First-principles data

| compound | system | theory | remark | surface segregation energy from an interstitial site in bulk Al, solute at its most stable site on either fracture surface (negative if bound) [eV] |
|---|---|---|---|---|
| O at the Σ5 (001) twist grain boundary in fcc Al | one solute atom per 0.80 nm² | r²SCAN | not checked against measurements | -0.12 |